DFT results

[HSE06-D3(BJ)//r2SCAN+rVV10] amorphous SiO2 surface bearing 4.1 OH groups per nm², HfI4 adsorbed on a full inhibitor layer of (dimethylamino)trimethylsilane (bound by SiMe3(NMe2) + H* → SiC3H9* + C2H7N; 2.8 per nm²), less one molecule per cell,, lateral cell area: 1.45 nm² (remark: not checked against measurements; one patch of a glass that a learned potential made; the slab has a lower form): molecular adsorption energy (negative if bound) = -1.02 eV
[r²SCAN] the CsCl-type RhAl(110) / 4 atomic planes of rock-salt TiN(001) / CsCl-type RhAl(110) junction, listed from the bottom up, matched at 7:10:7 surface cells, strained by up to 1%, each crystal's close-packed rows turned from the last one's by 9° then 9° (remark: this method missed its lab check; an idealized interface): work of adhesion (between the TiN and the upper RhAl) = 1.40 J/m²
[rev-vdW-DF2] surface-bound CH3C on the (110) facet of molybdenum, simulation cell of 1.12 nm² in the surface plane: mean formation energy per adsorbate (0.9 per nm², against CH4(g) and H2(g)) = 0.72 eV, mean formation energy per adsorbate (1.8 per nm², against CH4(g) and H2(g)) = 0.70 eV, mean formation energy per adsorbate (3.6 per nm², against CH4(g) and H2(g)) = 0.69 eV, mean formation energy per adsorbate (5.3 per nm², against CH4(g) and H2(g)) = 0.82 eV, mean formation energy per adsorbate (7.1 per nm², against CH4(g) and H2(g)) = 0.90 eV, mean formation energy per adsorbate (8.0 per nm², against CH4(g) and H2(g)) = 1.03 eV
[rev-vdW-DF2//r2SCAN+rVV10] atomic F adsorbed on bare hexagonal La2O3(0001), 0.83 adsorbates per nm² (remark: not checked against measurements): adsorption energy (negative if bound) = -3.12 eV, adsorption energy (against half a free F2 molecule) = -1.95 eV
[rev-vdW-DF2//r2SCAN+rVV10] amorphous Ta2O5 surface bearing 4.7 OH groups per nm², reaction O-H* + HfCp(OMe)3 → O-Hf(OMe)3* + CpH (HfCp(OMe)3 = (cyclopentadienyl)trimethoxohafnium), lateral cell area: 1.27 nm² (remark: r2SCAN+rVV10 missed its lab check on barriers; includes a rearrangement of the surface; one patch of a glass that a learned potential made; the slab has a lower form): activation barrier (from the adsorbed state) = 0.83 eV
[GGA-PBEsol] 4H-structured AgNbO3, unstressed (remark: not checked against measurements; the 4H hexagonal cell's phonons weren't tested): energy relative to the perovskite phase = 273.6 meV per formula unit
[r²SCAN] Si-doped m-HfO2 (P21/c), 6.25 cat% Si, +3% biaxial strain relative to the polar phase's (111) plane, lowest-energy orientation for this phase, one Hf30Si2O64 SQS cell (remark: not checked against measurements): shortest edge of the pseudocubic cell = 4.976 Å, middle edge of the pseudocubic cell = 5.195 Å, longest edge of the pseudocubic cell = 5.255 Å
[LAK ΔSCF on r2SCAN geometries] amorphous phase of InGaZnO4 (270 K/ps quench), quenched, defect-free, sample ID 1 (remark: such values missed their lab check; a learned potential made the glass): change in the mean binding-energy difference O 1s less In 3d (relative to crystalline In2O3) = 0.12 eV, change in the mean binding-energy difference O 1s less Ga 2p (relative to crystalline β-Ga2O3) = -0.23 eV, change in the mean binding-energy difference O 1s less Zn 2p (relative to crystalline ZnO) = -0.36 eV
[ωB97M-V//r2SCAN+rVV10] 3-hexyne adsorbed on hydroxylated monoclinic ZrO2(-111), with 4.5 bridging OH per nm², coverage 0.75 × 10¹⁴ cm⁻², molecular state (remark: not checked against measurements): adsorption energy (negative if bound) = -0.86 eV
[r2SCAN ΔSCF on r2SCAN+rVV10 geometries] O(2×2)/Ru(0001) surface with hcp-site O at 1/4 ML coverage, surface Ru atom (bonded to 9 Ru, and to N of the adsorbate; 1.1 Å below the adsorbate-free surface's top heavy atom) beside intact adsorbed pyridine, adsorbate coverage of 0.99 per nm² (remark: its lab check passed, but had no case like this): core-level Ru 3d5/2 binding energy (from the Fermi level, calibrated to one measured line) = 279.68 eV, core-level Ru 3d5/2 binding-energy shift (relative to the substrate's own line) = -0.31 eV, initial-state part of the Ru 3d5/2 shift (relative to the substrate's own line) = -0.29 eV, final-state (screening) part of the Ru 3d5/2 shift (relative to the substrate's own line) = -0.02 eV
[RPBE//r2SCAN+rVV10] Si0.75Ge0.25(001)-2×1 with H surface coverage, in-plane lattice constant fixed to that of Si (ε = −1.0%), reaction H(g) + H* → H2(g) (abstraction by a radical) at a surface Si atom, 2.36 nm² slab cell (remark: not checked against measurements; one random arrangement of the alloy): reaction energy (from the separated reactants to the separated products) = -1.22 eV, reaction energy (from the separated reactants to the adsorbed products, before desorption) = -1.21 eV, desorption energy of the gaseous product = -0.01 eV
[HISS] an O vacancy with added 2 F near the interface of amorphous SiO2 on amorphous InGaZnO4 (model 2), 0.4 Å into the amorphous SiO2 from interface 1 (remark: one site in one model; includes a wider rearrangement of the stack; not checked against measurements): passivation reaction energy (negative if exothermic) exchanging atoms with F2 molecules (Fermi level at mid-gap of amorphous InGaZnO4) = -7.81 eV, passivation reaction energy (negative if exothermic) from 2 HF, releasing H2 (Fermi level at mid-gap of amorphous InGaZnO4) = -1.72 eV
[ωB97M-V//ωB97X-D3(BJ)] SiFBrI + I⁺ + 2e⁻ channel in the electron ionization of gas-phase SiFBrI2 (remark: not checked against measurements): thermochemical threshold energy at 0 K = 13.35 eV
[r2SCAN+rVV10] hydroxylated α-Al2O3(0001), with 15.3 bridging OH per nm², Sn atom (bonded to 4 Cl, and to O of the surface) of intact adsorbed SnCl4, coverage 0.73 per nm² (remark: a bond of the surface opens): shortest bond length Sn-Cl = 2.37 Å, longest bond length Sn-Cl = 2.42 Å, bond length Sn-O (to the surface) = 2.06 Å, height above the adsorbate-free surface's top heavy atom = 2.4 Å
[HSE06 (relaxed in HSE06)] V_O defect in amorphous In-Ga-Zn oxide, In/Ga/Zn = 2/1/2 (remark: a learned potential made the glass; not checked against measurements): standard deviation over samples of the long-range migration barrier from the deepest site (charge +2) = 0.13 eV
[r2SCAN+rVV10 on rev-vdW-DF2 geometries] clean (001) surface of monoclinic HfO2, ordered monolayer of the alcohol C18H38O (R-OH → RO* + H*, R = octadecyl, H* on a surface anion), packing density 3.79 molecules/nm², 1 per supercell (remark: not checked against measurements): reaction energy per molecule (from the uncoated surface and the gas, negative if favourable) = -3.84 eV
[r²SCAN] amorphous multicomponent oxide with In, Ga and Zn cations in a mole ratio of 2:2:1, O atom (bonded to 1 In, 2 Ga and 1 Zn; 3.84 Å from the defect) at interstitial H (charge -1; as H on metal; nearest metals In at 1.9 Å, In at 2.0 Å, Ga at 2.8 Å, Ga at 3.0 Å and In at 3.3 Å) (remark: not checked against measurements; a learned potential made the glass; usually not the lowest form at this charge; without the cell's charged background, about 0.2 eV higher per unit of positive charge; with the core hole its sign may differ): initial-state O 1s binding-energy shift (relative to its element's mean in the defect-free film) = 0.24 eV, initial-state O 1s binding-energy shift (relative to the same atom without the defect) = 0.03 eV
[r²SCAN] amorphous In-Ga-Zn oxide (In:Ga:Zn = 1:4:1), Ga atom (bonded to 5 O; to 4 O without the defect; 3.91 Å from the defect) at an O vacancy (charge 0; the missing O was bonded to 3 Ga; nearest metals Ga at 1.4 Å, Ga at 1.6 Å, Ga at 2.1 Å, Ga at 2.8 Å and Ga at 3.4 Å) (remark: such values missed their lab check; a learned potential made the glass): quadrupole coupling C_Q of ⁷¹Ga = 16.6 MHz, field-gradient asymmetry η = 0.55
[r2SCAN + SOC + Boltzmann transport with a constant mean free path] β-Pd3Mg (space group Pm-3m), r²SCAN geometry (remark: not checked against measurements): transverse orbital magnetoresistance Δρ/ρ (averaged over three axes, with field times mean free path at 100 T nm) = 1.9 %, transverse orbital magnetoresistance Δρ/ρ (averaged over three axes, with field times mean free path at 1000 T nm) = 44 %, longitudinal orbital magnetoresistance Δρ/ρ (averaged over three axes, with field times mean free path at 100 T nm) = 0.48 %, longitudinal orbital magnetoresistance Δρ/ρ (averaged over three axes, with field times mean free path at 1000 T nm) = 11 %
[RPBE] iridium cluster (n = 6) on a bare TiN(100) substrate, before reaction with the surface (remark: the same calculation in r2SCAN+rVV10 missed its lab check; a larger cell may hold a lower, longer shape): energy of the heaped or upright form less the flat-lying form = -1.13 eV
[HSE06 (partly with r2SCAN force constants) + T-matrix and Boltzmann transport] cubic BAs (space group F-43m), P_B center, zero net charge (remark: the same calculation in r2SCAN missed its lab check; rough, as its electronic state depends on the k-points; the force constants are rough): lattice thermal conductivity at 300 K (1e17 defects/cm³) = 1580 W/(m K), lattice thermal conductivity at 300 K (1e18 defects/cm³) = 1260 W/(m K), lattice thermal conductivity at 300 K (1e19 defects/cm³) = 480 W/(m K), lattice thermal conductivity at 300 K (1e20 defects/cm³) = 99.8 W/(m K)
[GGA-PBEsol] hafnium impurity at the CSL Σ5 (310)[001] symmetric tilt boundary in fcc copper, one solute per 0.81 nm² of boundary area (remark: only its sign in r2SCAN was checked against measurements): Rice-Wang change in the work of separation per solute atom (negative if embrittling) (solute left where the cleavage finds it) = 1.52 eV
[PBE0-D3(BJ)//ωB97X-D3(BJ)] GaBr3⁻ + CO channel of dissociative attachment to GaBr3(CO) in the gas phase (remark: not checked against measurements): thermochemical threshold energy at 0 K = -1.75 eV
[r2SCAN with HSE06 band edges] 4H-SiC, Bi_C center, Wyckoff 2b site, 4-fold coordinated by Si, mean neighbour distance 1.88 Å (remark: spin-orbit coupling matters here, and is left out; the host's gap may be too narrow; this method missed its lab check): transition level above valence band (+2/+1) = 0.35 eV, transition level below conduction band (+2/+1) = 2.79 eV, transition level above valence band (+1/0) = 2.90 eV, transition level below conduction band (+1/0) = 0.24 eV